Calculated properties

Ba2SrPbTe2S2 (space group P2/m, no. 10); PBEsol; E_form -1.51 eV atom⁻¹